B33 PdZr by DFT (r2SCAN) -> density of states N(E) averaged over approximately EF ± 0.2 eV 0.558 states/eV per atom, Fermi velocity averaged over the Fermi surface 3.367 10⁵ m/s, direction-averaged Drude plasma frequency 3.568 eV, ρ × λ (directional average) 17.77 10⁻¹⁶ Ω m²
GeMnN2 (space group P6_3/mmc), lattice fixed to that of CoGeN2 by DFT-PBEsol -> density of states N(E) averaged over approximately EF ± 0.2 eV 0.423 states/eV per atom, spin polarisation in the vicinity of the Fermi level 0.71 %, maximum site-projected spin moment 2.168 Bohr magnetons; vs experimental value: unstrained GeMnN2 (Pna21): ordered moment 3.5 μB (for Mn, 298 K)
CaGePt (space group P6_3/mmc) by DFT-PBEsol (remark: without LO-TO splitting) -> highest phonon wavenumber at q = 0 (without LO–TO splitting) 226 cm-1
HgCN2 (space group P21/c), -3% biaxial strain in the (010) plane by r2SCAN+rVV10 -> calculated band gap Eg 2.04 eV
Pb2Sn2S3Se (space group R-3m) by MACE-MPA-0 (machine-learned potential) (remark: without LO-TO splitting) -> highest phonon wavenumber at q = 0 (without LO–TO splitting) 241 cm-1
K2CaHfS4 (space group P2/m) by BEEF-vdW -> atomic volume 25.3 A^3/atom
Ge2HfO8Sn (space group I-4) by DFT (r2SCAN) -> lowest optical phonon frequency at Γ (imaginary shown as negative) 129.6 cm-1, mean κ_lat (T = 300 K) 7.076 W m-1 K-1, κL (⊥ c, 300 K) 8.324 W m-1 K-1, c-axis lattice thermal conductivity at 300 K 4.582 W m-1 K-1, average lattice thermal conductivity of the isotopically pure crystal at 300 K 7.154 W m-1 K-1
Mn3ZnS2Te2 (space group R3m) by hybrid DFT (HSE06) (remark: not the ground state) -> mass per unit volume 4.276 g/cm^3, mean NN distance 2.497 Å, cell length a 4.222 Å, unit cell dimension c 41.47 Å, mean distance d_avg of the 4 nearest atoms from the Mn site 2.606 Å
GaTaTiZn (space group I-4m2), lattice fixed to that of ZrTiZnGa by MS1 -> density of states N(E) averaged over approximately EF ± 0.2 eV 0.618 states/eV per atom, Fermi velocity averaged over the Fermi surface 4.168 10⁵ m/s
MoSe3Te3Zr2 (space group P3m1) by rVV10 -> ΔEf -0.78 eV atom⁻¹
Cu2FePd (space group P4mm) by hybrid DFT (HSE06) -> ΔEf -0.11 eV atom⁻¹
AuRuZnZr (space group Pmmm) by DFT (r2SCAN) -> density of states N(E) averaged over approximately EF ± 0.2 eV 0.491 states/eV per atom, Fermi velocity averaged over the Fermi surface 4.592 10⁵ m/s, direction-averaged Drude plasma frequency 4.405 eV, ρ × λ (directional average) 13.14 10⁻¹⁶ Ω m²